## Pt3Cu2ZnH2 (space group P4/mmm)
DFT (PBEsol) results
volume: 10.8 Å³/atom

## RbAl3SiSb2 (space group Ama2)
HSE06 hybrid DFT results
volume: 29.5 Å³/atom